Formula	Space group	Theory	Bulk modulus [GPa]
RbScC₂S₄O₂	#2	PBEsol	21